DFT results

formula  space group  system  theory  defect formation energy [eV]
Zr3Co2Zn  P4/mmm  neutral Co-on-Zr antisite (next to 8 Co and 6 Zr), 24-atom cell, from the pure elements  SevenNet-l3i5 (machine-learned potential)  0.62